* ordered Hf0.5Zr0.5O2 [Pc, no. 7], (La_{Hf}–N_{O}) defect complex, ordered phase of the alloy, minimum-energy defect configuration at each q: DD-r²SCAN (remark: the pair may not be bound; not checked against measurements) relaxation volume (charge -2, Fermi level at the valence band top) 18.7 Å³, relaxation volume (charge -2, Fermi level at the conduction band bottom) 14.3 Å³, slope of the formation energy with tensile biaxial strain in the (001) plane (charge -2, Fermi level at the valence band top) -333 meV/%, slope of the formation energy with tensile strain under uniaxial stress along [100] (charge -2, Fermi level at the valence band top) -48 meV/%
* wurtzite gallium mononitride, (Mn_{Ga}–Si_{Ga}) defect complex, most favourable atomic arrangement for each defect charge: DD-r²SCAN (remark: not checked against measurements) relaxation volume (charge 0) -1.1 Å³, slope of the formation energy with tensile biaxial strain in the (001) plane (charge 0) 30 meV/%, slope of the formation energy with tensile strain under uniaxial stress along [100] (charge 0) 10 meV/%